Simulation summary

With LAK, we obtain for Na2C2 (No. 71) a heat of formation of 0.10 eV per atom. Measurements on Na2C2 (I41/acd) find a formation enthalpy of 0.0444 eV/atom.